DFT results

At the HSE06 on r²SCAN geometries level, cleavage on the (211) plane of SrO (Fm-3m) (with a stepped cut in a cell of 7.30 × 8.94 Å) (remark: not checked against measurements; may depend on the slab's thickness) shows a relaxed work of separation W$_{sep}$ for the lowest-energy structure found with r2SCAN (both surfaces combined) of 2.41 J/m2.

According to PBEsol on r²SCAN geometries, dissolved Re in TaN (P-62m) (rich limits set by the pure elements or spontaneous vacancies, ignoring other compounds) (remark: not checked against measurements; may not be converged with the cell's size; this route is in doubt) has an equilibrium activation energy for diffusion by the interstitial mechanism, relative to its most stable site (Ta-rich limit) of 8.35 eV and an equilibrium activation energy for diffusion by the interstitial mechanism, relative to its most stable site (N-rich limit) of 11.03 eV.

At the r²SCAN level, a Ga atom (bonded to 4 O; 2.45 Å from the defect) at interstitial H (charge -1; as a hydroxyl; nearest metals Ga at 2.4 Å, Ga at 2.5 Å, In at 2.6 Å, Ga at 2.8 Å and In at 3.2 Å) in amorphous In-Ga-Zn oxide (In:Ga:Zn = 2:3:1) (remark: such values missed their lab check; a learned potential made the glass; the structure isn't a minimum in HSE06; metals trap two of the electrons, and in HSE06 such forms are almost never as stable as charge +1) shows a ⁷¹Ga C_Q of 19.9 MHz and an electric-field-gradient (EFG) asymmetry η of 0.15.

At the r²SCAN level, Fe migration by the vacancy mechanism in TaSi2 (P6222) (on Ta's site, paired with a vacancy of Ta) (remark: not checked against measurements) shows a vacancy–solute binding energy, positive for attraction of 0.14 eV.

According to r²SCAN, interstitial Fe at the 90° Shockley partial in Ge (Fd-3m) (Burgers vector 1/6⟨112⟩, line along ⟨110⟩, glide plane (111), core structure: glide set, with the double-period reconstruction, one defect per 16.1 Å of line) (remark: this method missed its lab check in Si) has a binding energy to the dislocation (positive = attractive) at a Fermi level 0.02 eV above the VBM of 0.50 eV and a binding energy to the dislocation (positive = attractive) at a Fermi level 0.24 eV above the VBM of 0.72 eV.

According to PBEsol on HSE06 geometries, the vacancy-Nb pair (V$_{O}$–Nb$_{Zr}$) in monoclinic ZrO$_{2}$ (P2$_{1}$/c) (charge -1, spin 1, on the O site with 4 Zr at a mean 2.21 Å, about C1 symmetry, nucleus: Nb with 6 O at 2.12 to 2.27 Å, part of the defect and with the most spin) (remark: not checked against measurements) has an eQV_zz/h of the ⁹³Nb nucleus of -23.8 MHz.

According to optB88-vdW//rev-vdW-DF2, the reaction Al(CH3)2(Cp)* → Al(CH3)(Cp)* + CH3* on Al-terminated NiAl(100) (remark: the same calculation in rev-vdW-DF2 missed its lab check; an adsorbate's ring lies on the surface, and has nearly left its metal) has an activation energy from the adsorbed reactant of 0.49 eV.

At the DD-r²SCAN level, an Y atom occupying a Si lattice site in 4H-SiC (on the quasi-cubic site of Si, net spin 0 μB at charge +1 and 1 μB at charge 0) (remark: the spin is unsure; may be a broken-symmetry spin state; such values missed their lab check) shows a photon energy of vertical emission on electron capture at charge +1, if radiative of 2.67 eV and an E$_{abs}$ for hole photoemission to the valence band from q = +1 (vertical) of 0.83 eV.

At the HSE06 level, the Li-C pair (Li$_{i}$–C$_{Si}$) in alpha-quartz SiO$_{2}$ (P3$_{2}$21) (in its lowest form at each charge) (remark: not checked against measurements) shows a relaxation volume ΔV$_{rel}$ of the 0 charge state of 0.6 Å³.

According to RPBE//rev-vdW-DF2, MoO$_{2}$Br$_{2}$ adsorbed on the Si-terminated Mo$_{5}$Si$_{3}$(110) surface (remark: the same calculation in rev-vdW-DF2 missed its lab check on binding energies) has a free energy of adsorption with harmonic vibrational contributions at 200 °C and 10 Pa of 0.57 eV, a free energy of adsorption with harmonic vibrational contributions at 300 °C and 10 Pa of 0.87 eV and a free energy of adsorption with harmonic vibrational contributions at 400 °C and 10 Pa of 1.18 eV.

According to r²SCAN, a recoiling As atom in InGaAs2 (CuAu-ordered zinc blende structure, bonded to 2 Ga and 2 In, 144-atom cell at 0 K, kicked along [1 -0.15 -0.7], 42° from pointing at a bonded neighbour, on a line that passes 1.1 Å from the As atom 4.2 Å ahead, one trajectory after a recoil of 15.7 eV) (remark: not checked against measurements) has a maximum potential energy along the trajectory relative to the perfect crystal of 12.21 eV.

At the optB88-vdW//rev-vdW-DF2 level, BH$_{2}$* on Ru(0001) bearing 3.1 pre-adsorbed N,N′-dimethylacetamidinate (Me-amd) ligands per nm² (1.59 nm² cell, Me-amd: N,N'-dimethylacetamidinate) (remark: the same calculation in rev-vdW-DF2 missed its lab check on clean surfaces; the clean surface's cell may differ in width) shows a ΔE$_{ads}$ relative to the clean surface (positive = weaker adsorption) of 0.19 eV.

At the r²SCAN level, cleavage through a sheet of Se on Mo sites in the (100) plane of Mo (Im-3m) (2.52 Se per nm² or 1 per 4 primitive cells of the plane, neutral cell, cut between atomic planes 1.58 Å apart) (remark: r2SCAN probably overstates the clean faces' magnetism) shows a largest magnetic moment on any atom after rigid separation by 2.2 Å of 0.69 μ_B and a largest magnetic moment on any atom after complete rigid separation of 0.70 μ_B.

At the rev-vdW-DF2 level, the decomposition of chemisorbed or physisorbed AlH$_{2}$Cl to surface-bound AlHCl and H on Al/Ru-terminated RuAl(110) shows a r(Al···H) of the scissile bond in the transition structure of 2.43 Å, an absolute value of the transition-state imaginary frequency, frozen slab of 368 cm⁻¹, a total net Bader charge of the adsorbed species in the TS geometry of 0.57 e and a ΔE$_{ZPE}$‡ for the forward reaction of -0.04 eV.

According to rev-vdW-DF2, the band of the antisymmetric W-F stretch of F bonded to W (one mode per cell) at the reacting site before the step O-H* + O-WF5* → (O)2WF4* + HF (earlier: WF6 binds at O-H and loses F as HF) on amorphous InGaZnO$_{4}$ surface model (OH coverage = 6.9 nm⁻²) (1.2 nm² cell) (remark: such values missed their lab check in r2SCAN+rVV10; one small patch, and a learned potential made the glass) has a harmonic frequency of 577 cm⁻¹.

According to HSE06, a regular Al-O bond near the interface of Al$_{2}$O$_{3}$ on GaN(0001) (1.1 Å into the amorphous Al2O3 from interface 2, the N face, (000-1), of GaN against Al2O3, total charge 0, reaction: among the atoms of Al-O + HF, a step that breaks Al-O and O-H and forms Al-O and O-H) (remark: one path at one site in one model; not checked against measurements) has an E$_{FS}$ − E$_{IS}$ of 0.38 eV.

According to HSE06, As substituting for Si close to the interface of SiO$_{2}$ with the polar 4H-SiC surfaces (2.5 Å into the amorphous SiO2 from interface 2, the C face, (000-1), of 4H-SiC against SiO2, at a site bonded to 1 C + 3 O) (remark: one site in one model; this method missed its lab check) has a (0/-1) charge transition level above the VBM of 4H-SiC of 2.25 eV, an E$_{CBM}$ − ε(0/-1) in 4H-SiC of 0.88 eV, a (0/-1) charge transition level above the VBM of amorphous SiO$_{2}$ of 4.51 eV and a trap level (0/-1) below E$_{C}$ of a-SiO$_{2}$ of 2.96 eV.

According to r²SCAN on r²SCAN+rVV10 geometries, R3m γ-InSe with 3.12% Sn_In (Sn concentration 5.3×10²⁰ cm⁻³) (bulk layered crystal, periodic array of neutral dopants, site beside 3 Se and 1 In (in its layer's upper half, along z), at the undoped r2SCAN+rVV10 lattice, site symmetry m, no spin-orbit coupling) (remark: not checked against measurements; another form is close in energy, and other methods may prefer it; its carriers are neither clearly free nor bound) has a doping-induced valence band edge shift (aligned at the host cores) of -0.022 eV, a spectral weight retained by the valence band edge of 98 %, a VBM weight on Sn of 0.6 % and a VB edge exchange splitting (minority spin minus majority spin) of 0.010 eV.

According to RPBE ΔSCF on r²SCAN+rVV10 geometries, a surface Co atom (bonded to 7 Si, and to Cl of the adsorbate; 0.4 Å below the adsorbate-free surface's top heavy atom) beside intact adsorbed WOCl4 on (111)-oriented CoSi$_{2}$ with a bare surface ending in the atomic planes Si, Co, Si (coverage 0.91 per nm²) (remark: its lab check passed, but had no case like this; partly dissociated, with a bond stretched by over 18%; at best metastable, as a reacted form is lower) has a Co 2p3/2 binding energy shift relative to the substrate peak of -0.28 eV.

At the r²SCAN level, Ru at the Rh/TaN coincidence phase boundary, (111) plane of Rh against the N-terminated (0001) plane of WC-type TaN (one solute atom per 1.00 nm², matched at 16:13 surface cells, rotated by 13.9°, TaN strained by 1.5% and 1.5%) (remark: not checked against measurements; an idealized interface, with no sites tried inside the TaN; the host has moments that may be an artifact; the fracture surfaces are metastable) shows a solute segregation energy to the free Rh fracture surface relative to a substitutional site in bulk Rh (negative if bound) of -0.10 eV.

According to HSE06 on r²SCAN+rVV10 geometries, wz-AlN:Mg,Zr with 8.33% Mg and 8.33% Zr as percentages of all cation sites ((0001) film at -3% biaxial strain, one quasi-random Al40Mg4Zr4N48 cell, lowest unconstrained path found for polarization reversal in 48 formula units) (remark: not checked against measurements) has a ferroelectric switching barrier of 86.3 meV per formula unit.

At the PBEsol on r²SCAN geometries level, interstitial Ga in amorphous HfO$_{2}$ (mean over cells' lowest sites) (remark: not checked against measurements; a learned potential made the glass; this method may prefer other sites) shows a transition level ε(+/3+) measured from the VBM of 2.48 eV.

According to rev-vdW-DF2, an ordered monolayer of the silanetriol C8H20O3Si (O-H* + R-Si(OH)3 → O-Si(OH)2R* + H2O, R = octyl) on hydroxylated monoclinic HfO$_{2}$(001) at a bridging-OH density of 7.6 nm⁻² (3.79 molecules per nm², 1 per cell) (remark: not checked against measurements; the silanes aren't cross-linked) has an energy change per molecule on reaction of the gas with the uncoated surface (negative if energy is released) of -1.64 eV and an energy change per unit area on reaction of the gas with the uncoated surface (negative if energy is released) of -6.2 eV/nm².

According to HSE06, the vacancy-Be pair (V$_{As}$–Be$_{Ga}$) in GaAs (charge +1, spin 1/2, about Cs symmetry, nucleus: Ga with 3 As at 2.45 to 2.46 Å, with the most spin) (remark: this charge is never the stable one; the isotropic part lacks core polarization) has a gallium-69 contact hyperfine constant of 898 MHz and a b(⁶⁹Ga) (axial hf term, A∥ = a + 2b) of 72.6 MHz.